crystal & space group & theory & result \\
\hline
tetragonal ZnMn$_2$F$_6$ & P4$_2$/mnm & r2SCAN+U shifted to the HSE06 gap & refractive index at long wavelengths 1.50; electronic permittivity 2.26; refractive index at 589 nm 1.52; birefringence at long wavelengths 0.024; birefringence at 589 nm 0.024; Abbe number 69 \\
monoclinic KMnCl$_4$ & C2/c & r2SCAN+U+rVV10 shifted to the HSE06 gap & refractive index at long wavelengths 1.79; electronic permittivity 3.22; refractive index at 589 nm 1.91; birefringence at long wavelengths 0.237; birefringence at 589 nm 0.338; onset of direct absorption at 1 per μm 2.41 eV \\
MnI2·2H2O & C2/m & r2SCAN+U+rVV10 shifted to the HSE06 gap & refractive index at long wavelengths 1.87; electronic permittivity 3.50; refractive index at 589 nm 1.92; birefringence at long wavelengths 0.156; birefringence at 589 nm 0.176; Abbe number 25 \\
triclinic Li$_4$NiSi$_2$O$_7$ & P1 & r2SCAN+U shifted to the HSE06 gap & refractive index at long wavelengths 1.65; electronic permittivity 2.72; refractive index at 589 nm 1.67; birefringence at long wavelengths 0.021; birefringence at 589 nm 0.023; Abbe number 54 \\